At the HISS level, Hf4O in No. 221 shows a density of states within about 0.4 eV of the Fermi level of 0.443 states/eV per atom.